We ran HSE06 on germanium disulfide (P42/nmc) and found that its calculated band gap is 2.26 eV. Experimentally, GeS2 (phase not stated) has a band gap of 3.4 eV.
When Zr2Co6B(311) (Fm-3m) is calculated with r2SCAN, the specific surface energy is 2.57 J m⁻².
When K4Ni3Si12P8 (Pm-3n) is calculated with r2SCAN, the crystallographic density Dx is 3.03 g cm⁻³, the decomposition energy ΔEd (compound minus competing phases) is 250 meV atom⁻¹ and the atomization energy per atom is 3.90 eV atom⁻¹.
We ran r2SCAN+rVV10 on chalcopyrite magnesium germanium arsenide and found that its K0 is 61 GPa.